Computed values

1. ordered ZnS0.25Se0.5Te0.25 in R3m: DFT-PBEsol (remark: without LO-TO splitting) highest-frequency Γ mode without LO–TO splitting 307 cm-1
2. NiPd2 in I4/mmm, neutral vacancy on the nickel sublattice, 27-atom cell: PBEsol+DMFT largest local d moment surviving at long times in the paramagnet 0.756 μ_B, maximum equal-time d-shell moment 1.064 μ_B